zinc-blende MgSe (F-43m) / rMGGAC / calculated bandgap 4.18 eV; vs measured: band gap = 4.0 eV (zincblende)